NaLi5MgTe4 in P21/m; r2SCAN; absolute CBM offset between spin channels 0.00 eV; interband spacing to the next-higher band at the electron band edge 0.00 eV; smallest energy separation to the next band among states near the valence band maximum 0.00 eV; effective hole mass mh* along the direction of smallest mass 0.53 m₀; largest principal effective mass of holes 5.76 m₀; magnitude of the exchange splitting of the valence band edge 0.00 eV
BaSm2O4 in Pnma; a calculation of effective masses (r2SCAN on HSE06's structure, without spin-orbit coupling); absolute CBM offset between spin channels 0.00 eV; interband spacing to the next-higher band at the electron band edge 0.67 eV; smallest energy separation to the next band among states near the valence band maximum 0.00 eV; effective hole mass mh* along the direction of smallest mass 3.92 m₀; largest principal effective mass of holes 4.44 m₀; magnitude of the exchange splitting of the valence band edge 0.00 eV
zinc antimonite in P42/mbc; a calculation of effective masses (r2SCAN on HSE06's structure, without spin-orbit coupling); absolute CBM offset between spin channels 0.00 eV; interband spacing to the next-higher band at the electron band edge 0.17 eV; smallest energy separation to the next band among states near the valence band maximum 0.00 eV; effective hole mass mh* along the direction of smallest mass 1.48 m₀; largest principal effective mass of holes 1.77 m₀; magnitude of the exchange splitting of the valence band edge 0.00 eV
silicon carbide in P63; a calculation of effective masses (r2SCAN on HSE06's structure, without spin-orbit coupling); absolute CBM offset between spin channels 0.00 eV; interband spacing to the next-higher band at the electron band edge 0.70 eV; smallest energy separation to the next band among states near the valence band maximum 0.00 eV; effective hole mass mh* along the direction of smallest mass 0.46 m₀; largest principal effective mass of holes 3.77 m₀; magnitude of the exchange splitting of the valence band edge 0.00 eV [experiment: SiC (6H, P63mc): hole mass 1 m_e (single overall value)]
β-copper(I) thiocyanate in R3m; a calculation of effective masses (r2SCAN on HSE06's structure, without spin-orbit coupling); absolute CBM offset between spin channels 0.00 eV; interband spacing to the next-higher band at the electron band edge 0.79 eV; smallest energy separation to the next band among states near the valence band maximum 0.00 eV; effective hole mass mh* along the direction of smallest mass 0.92 m₀; largest principal effective mass of holes 1.01 m₀; magnitude of the exchange splitting of the valence band edge 0.00 eV
zinc silicon nitride in P3m1; a calculation of effective masses (r2SCAN on HSE06's structure, without spin-orbit coupling); absolute CBM offset between spin channels 0.00 eV; interband spacing to the next-higher band at the electron band edge 4.33 eV; smallest energy separation to the next band among states near the valence band maximum 0.00 eV; effective hole mass mh* along the direction of smallest mass 1.28 m₀; largest principal effective mass of holes 2.39 m₀; magnitude of the exchange splitting of the valence band edge 0.00 eV
AlGaLiO2N in Cmc21; a calculation of effective masses (r2SCAN on HSE06's structure, without spin-orbit coupling); absolute CBM offset between spin channels 0.00 eV; interband spacing to the next-higher band at the electron band edge 2.83 eV; smallest energy separation to the next band among states near the valence band maximum 0.50 eV; effective hole mass mh* along the direction of smallest mass 0.37 m₀; magnitude of the exchange splitting of the valence band edge 0.00 eV; energy separation to the next band at the valence band maximum 0.58 eV
Zn2LiBS4 in Pnma; a calculation of effective masses (r2SCAN on HSE06's structure, without spin-orbit coupling); absolute CBM offset between spin channels 0.00 eV; interband spacing to the next-higher band at the electron band edge 0.61 eV; smallest energy separation to the next band among states near the valence band maximum 0.00 eV; effective hole mass mh* along the direction of smallest mass 0.92 m₀; largest principal effective mass of holes 1.41 m₀; magnitude of the exchange splitting of the valence band edge 0.00 eV